Calculated properties

Hf2B2Bi (P-6m2, No. 187) by Meep, on r2SCAN -> WGP extinction ratio at 365 nm 28.9 dB, WGP transmission T (λ = 365 nm) 65 %
KSr2Ta3O9 (P63/mmc, No. 194) by r2SCAN meta-GGA -> average volume per atom 13 Å3/atom
LiMgScWN4 (Pc) by r2SCAN meta-GGA -> static k value 13
DyAuAl (Pnma, No. 62) by r2SCAN meta-GGA -> calculated density 10.40 g cm⁻³, ΔE vs. competing phases -52 meV/atom, DOS at the Fermi level 0.50 per eV per atom
Pd2AuCd (P4/mmm, No. 123) by r2SCAN meta-GGA -> average volume per atom 17 Å3/atom
ReRuOs2 (P-6m2, No. 187) by r2SCAN meta-GGA -> formation energy 0.0 eV per atom
TiTa8Sn (R3m) by r2SCAN meta-GGA -> calculated density 14.75 g cm⁻³, atomization energy per atom 7.19 eV per atom, DOS at the Fermi level 0.945 per eV per atom
(211)-oriented V6IrSi surface (Pm-3, No. 200) by r2SCAN meta-GGA -> surface formation energy 3.0 J/m2
CrMn4Cu2Al5Si6 (P4mm, No. 99) by r2SCAN meta-GGA -> total magnetic moment per atom 0.0 Bohr magnetons per atom
CdZn5Se3S3 (Pmm2, No. 25) by HSE06 hybrid DFT -> computed smallest direct gap 2.12 eV, calculated density 4.79 g cm⁻³, ΔE vs. competing phases 26 meV/atom
(20-1)-oriented Ga4SnO8 surface (C2/m, No. 12) by r2SCAN meta-GGA -> valence band maximum below the vacuum level 8.1 eV
(210)-oriented Ra2Pb surface (Pnma, No. 62) by r2SCAN meta-GGA -> surface formation energy 0.4 J/m2